formula, case, theory, length of the As-C bond before it breaks [Å]
otherwise clean GaAs(111)B-2×2, "reaction CH3* → CH3(g) (desorption of a radical) at a surface As adatom, a neighbouring As bears nothing, 1.66 nm² cell", r2SCAN+rVV10, 1.99